[RPBE] a single Ta adatom at a close-packed step of Al(100) (remark: the same calculation in r2SCAN+rVV10 missed its lab check on barriers; the adatom is metastable, as it's lower once it enters or rearranges the surface; it may sink or react before it hops): hopping barrier along the step's foot = 0.271 eV, barrier for descending the step by a hop, from its upper edge = 1.850 eV, barrier for descending the step by exchange, from its upper edge = 0.011 eV
[r2SCAN+rVV10] lone Ru adatom at a step of Nb(110) whose edge runs along a close-packed row (remark: this method missed its lab check on barriers; the adatom is metastable, as it's lower once it enters or rearranges the surface; the slab's magnetism may be an artefact): hopping barrier along the step's foot = 0.427 eV
[RPBE] single Sn atom adsorbed at the B step edge (triangular microfacet) of Pt(111) (remark: the same calculation in r2SCAN+rVV10 missed its lab check on barriers; the program warned about an electronic state): hopping barrier along the step's foot = 0.303 eV, barrier for descending the step by a hop, from its upper edge = 0.398 eV, Ehrlich-Schwoebel barrier by a hop (descent saddle less terrace saddle) = 0.311 eV, barrier for descending the step by exchange, from its upper edge = 0.706 eV, Ehrlich-Schwoebel barrier by exchange (descent saddle less terrace saddle) = 0.619 eV
[RPBE] one Sn adatom at the A step of Zn(0001), the step with a square microfacet (remark: the same calculation in r2SCAN+rVV10 missed its lab check on barriers): hopping barrier along the step's foot = 0.250 eV, barrier for descending the step by a hop, from its upper edge = 0.083 eV, barrier for descending the step by exchange, from its upper edge = 0.000 eV